| formula | space group | system | theory | remark | result |
|---|---|---|---|---|---|
| amorphous In-Ga oxide (In:Ga = 1:2) | - | O atom (bonded to 1 In and 2 Ga; 3.32 Å from the defect) at an O vacancy with one H 2.3 Å away (charge -1; as H on metal; the missing O was bonded to 1 In and 3 Ga; the metals nearest to the vacant site are Ga at 1.6 Å, Ga at 1.7 Å, Ga at 2.3 Å, In at 2.7 Å and Ga at 3.3 Å) | r2SCAN | not checked against measurements; a learned potential made the glass; metals trap two of the electrons, and in HSE06 such forms are almost never as stable as charge +1; without the cell's charged background, about 0.2 eV higher per unit of positive charge; with the core hole its sign may differ | initial-state O 1s binding-energy shift (relative to its element's mean in the defect-free film) 0.19 eV; initial-state O 1s binding-energy shift (relative to the same atom without the defect) 0.10 eV |
| Al(CH3CH(CH2)CH3)2(Me-amd) adsorbed on Al-terminated RuAl(100) | - | Me-amd: N,N'-dimethylacetamidinate | r2SCAN+rVV10//rev-vdW-DF2 | the same calculation in rev-vdW-DF2 missed its lab check on binding energies | harmonic free energy of adsorption at 10 Pa (300 °C) 0.08 eV |
| OH⁻-mediated In–N bond scission in the InN model cluster InF2(H2O)-NHIn(OH)2(H2O) in water | - | explicit solvation by 3 extra waters, 1 molar etchant, hydrolytic mechanism | PBE0-D3(BJ)/SMD//B3LYP-D4 | this method missed its lab check; includes the metal's uptake of water; the metal may hold too few waters; forms with a further bridge, which can be much lower, were left out | Gibbs energy of the reactant complex relative to the separated reactants (25 °C) -60.3 kJ/mol; Gibbs energy of the transition state relative to the separated reactants (In-N breaks, 25 °C) 3.0 kJ/mol; Gibbs energy of the product complex relative to the separated reactants (25 °C) -64.3 kJ/mol |
| single hafnium adatom at an A-type step, with its square microfacet, on Pd(111) | - | - | PBEsol | the same calculation in r2SCAN+rVV10 missed its lab check on metal adatoms; one such structure, met by chance | adsorption energy from the free atom, once it has entered or rearranged the surface -10.095 eV |
| α-Ga2O3 (R-3c) with Nb/(Nb+Ga) = 6.25% (2.6×10²¹ cm⁻³) | - | periodic neutral impurities, r2SCAN lattice of the undoped host, spin-orbit coupling neglected | HSE06 on r2SCAN geometries | not checked against measurements; one dopant per cell can't show mixed charge states | number of free carriers per dopant in the host's bands 0.00 |
| MgZnO2:Ge (space group Pmc2₁) with Ge substituting 6.25% of Zn, [Ge_Zn] = 1.3×10²¹ cm⁻³ | - | ordered alloy, periodic array of neutral dopants, at the undoped r2SCAN lattice, site symmetry m | r2SCAN | not checked against measurements; another form is close in energy, and other methods may prefer it | lattice strain along a if the cell were freed -0.041 %; lattice strain along b if the cell were freed -0.028 %; lattice strain along c if the cell were freed 0.737 %; linear lattice strain per dopant density 1.68 Å³; theoretical change in the band gap from the dopants' lattice strain alone -0.031 eV |
| hexagonal Ta5N6 | P6_3/mcm | Co_{N} defect | PBEsol on r2SCAN geometries | not checked against measurements | solution energy (against bulk Co and N2) 3.50 eV |
| the transition state of the gas-phase protolysis SiF4 + (CH3)2NNH2 → SiF3NHN(CH3)2 + HF | - | singlet path | ωB97X-D3(BJ) | - | magnitude of the imaginary frequency 693 cm-1; total Hirshfeld charge on the first reactant's atoms -0.24 e |
| amorphous mixed oxide of indium, gallium and zinc in the atomic proportions 3:2:1 | - | O atom (neighbours Ga at 1.83 Å (which has 4 O), In at 2.06 Å (5 O), In at 2.25 Å (6 O); H at 2.07 Å; 2.07 Å from the defect) at an O vacancy holding one H (charge -1; as H on metal; the missing O was bonded to 2 In and 2 Ga; nearest metals Ga at 1.6 Å, Ga at 1.7 Å, In at 2.5 Å, In at 2.9 Å and In at 3.5 Å) | r2SCAN | not checked against measurements; a learned potential made the glass; metals trap two of the electrons, and in HSE06 such forms are almost never as stable as charge +1; includes a lasting rearrangement of the glass; without the cell's charged background, about 0.2 eV higher per unit of positive charge; with the core hole its sign may differ | initial-state O 1s binding-energy shift (relative to its element's mean in the defect-free film) 0.08 eV; initial-state O 1s binding-energy shift (relative to the same atom without the defect) 0.62 eV |
| AlCl3 on Al-terminated Ni2Al3(10-11) | - | - | r2SCAN+rVV10//rev-vdW-DF2 | the same calculation in rev-vdW-DF2 missed its lab check on binding energies | harmonic free energy of adsorption at 10 Pa (200 °C) -1.41 eV; harmonic free energy of adsorption at 10 Pa (300 °C) -1.16 eV; harmonic free energy of adsorption at 10 Pa (400 °C) -0.92 eV |
| oxidative attack of aqueous H2O2, together with HF, on the Ge–Si bond of the SiGe model cluster GeH3-SiH3 | - | stepwise oxidation mechanism, with 3 additional explicit waters, etchant as a preformed complex at 1 M | ωB97M-V/SMD//B3LYP-D4 | this method missed its lab check; the change with temperature is unreliable; ωB97M-V's barriers for Ge and SiGe are far above those from measured etch rates | Gibbs energy barrier at 80 °C (largest rise from the reactants or any minimum reached first) 137.7 kJ/mol; log10 of the Eyring rate per bond in s⁻¹ (80 °C, 1 mol/L of preassociated etchant) -7.5 |
| Si | Fd-3m | Tl on Si's site at the 90° Shockley partial, Burgers vector 1/6⟨112⟩, line along ⟨110⟩, glide plane (111), core structure: glide set, with the single-period reconstruction, one defect per 15.4 Å of line | r2SCAN | - | distance from Tl to its nearest atom (in the bulk, charge -1) 2.53 Å; Löwdin charge of Tl (in the bulk, charge -1) -0.22 e |